compound & symmetry & method & result \\
\hline
Cu2LuMg & Fm-3m & PBEsol & volumetric mass density 8.045 g/cm3; average nearest-neighbor distance ⟨dNN⟩ 2.797 Å; unit-cell edge length a 6.459 Å; average distance from the Lu site to its 8 nearest neighbors 2.797 Å \\
AlIn3As2Sb2 & P3m1 & r2SCAN & volumetric mass density 5.247 g/cm3; average nearest-neighbor distance ⟨dNN⟩ 2.647 Å; unit-cell edge length a 4.388 Å; lattice constant c 14.52 Å; average distance from the Al site to its 4 nearest neighbors 2.584 Å \\
ZrGe3 & Cmcm & r2SCAN & volumetric mass density 6.992 g/cm3; average nearest-neighbor distance ⟨dNN⟩ 2.584 Å; unit-cell edge length a 3.864 Å; length of lattice vector b 19.78 Å; lattice constant c 3.842 Å; average distance from the Zr site to its 10 nearest neighbors 2.898 Å \\
Lu5N3O3 & Pmm2 & r2SCAN & volumetric mass density 7.889 g/cm3; average nearest-neighbor distance ⟨dNN⟩ 2.121 Å; unit-cell edge length a 3.655 Å; length of lattice vector b 10.89 Å; lattice constant c 5.105 Å; average distance from the Lu site to its 4 nearest neighbors 2.175 Å \\
RhYP & I4_1md & PBEsol & volumetric mass density 6.835 g/cm3; average nearest-neighbor distance ⟨dNN⟩ 2.527 Å; unit-cell edge length a 3.913 Å; lattice constant c 14.14 Å; average distance from the Y site to its 12 nearest neighbors 3.026 Å \\
Mo4N3 & I4/mmm & r2SCAN & volumetric mass density 9.185 g/cm3; average nearest-neighbor distance ⟨dNN⟩ 2.124 Å; unit-cell edge length a 4.269 Å; lattice constant c 8.449 Å; first-shell ⟨d⟩ at the Mo site 2.149 Å \\
Pt6TaMg & P4/mmm & PBEsol & volumetric mass density 18.83 g/cm3; average nearest-neighbor distance ⟨dNN⟩ 2.757 Å; unit-cell edge length a 3.940 Å; lattice constant c 7.814 Å; average distance from the Pt site to its 12 nearest neighbors 2.778 Å \\
C3Se2 & Cmce & r2SCAN+D3(BJ) & volumetric mass density 2.839 g/cm3; average nearest-neighbor distance ⟨dNN⟩ 1.443 Å; unit-cell edge length a 6.343 Å; length of lattice vector b 5.417 Å; lattice constant c 13.21 Å; first-shell ⟨d⟩ at the Se site 1.698 Å \\